First-principles data

Task: estimate the DFT (LDA) result for WCo₇ in Fm-3m, cubic (+2% biaxial strain in the (001) plane).
Answer: net magnetic moment μ 0.9 μB per atom

Q: What does Hartree-Fock give for cubic perovskite TlNiF3 in Pm-3m?
A: The net magnetic moment μ is 0.0 μB per atom.
Measurements on TlNiF3 (6H, P63/mmc) find a saturation moment per atom of 0.084 μB (77 K).

Task: estimate the PBEsol+U result for VGaF₃ in Pm-3m, cubic (-1% biaxial strain in the (001) plane).
Answer: net magnetic moment μ 0.0 μB per atom

Q: What does TM give for Nb₂RuIrO₈ in Imm2, orthorhombic?
A: The net magnetic moment μ is 0.1 μB per atom.

Task: estimate the DFT (LDA) result for MoPt3 in Pm-3m (+1.5% biaxial strain in the (001) plane).
Answer: net magnetic moment μ 0.0 μB per atom

Q: What does HSE12s give for Li5RuO4 in C2/m?
A: The net magnetic moment μ is 0.3 μB per atom.

Q: What does HISS give for Ni₃Pd₃AgBi in Amm2, orthorhombic (spins alternating (001) planes)?
A: The net magnetic moment μ is 0.0 μB per atom.

Q: What does PBEsol+U give for spinel nickel germanate (+1.5% uniaxial strain along [110])?
A: The net magnetic moment μ is 0.6 μB per atom.

Task: estimate the DFT-r2SCAN result for tetragonal La₂CoO₄ in I4/mmm, tetragonal.
Answer: net magnetic moment μ 0.4 μB per atom

Task: estimate the mTASK result for Ce₂CN₂O₂ in P-3m1, trigonal.
Answer: net magnetic moment μ 0.3 μB per atom

Q: What does TASK give for NiZrGeAs in P4/nmm, tetragonal (at 4 GPa) (remark: doubtful: the run may have ended in a false, metastable or unconverged electronic or spin state)?
A: The net magnetic moment μ is 0.1 μB per atom.

Task: estimate the v2-sregTM result for AgMnS₂ in P6₃/mmc, hexagonal.
Answer: net magnetic moment μ 0.5 μB per atom

Q: What does DFT-r2SCAN give for RuCo₂NiAl₄ in P4/mmm, tetragonal (-2.4% biaxial strain in the (100) plane)?
A: The net magnetic moment μ is 0.1 μB per atom.

Q: What does DFT-r2SCAN give for hexagonal close-packed nickel (+0.75% shear strain between [0001] and [1-100])?
A: The net magnetic moment μ is 0.7 μB per atom.
As measured, unstrained Ni (Fm-3m) has a saturation moment per atom of 0.62 μB (ground state).

Q: What does r2SCAN+D3(BJ) give for V4SSe6Te in Cm?
A: The net magnetic moment μ is 0.3 μB per atom.

Task: estimate the DFT-PBEsol result for Li₂MnCl₄ in I-4, tetragonal (spins up-up-down).
Answer: net magnetic moment μ 0.2 μB per atom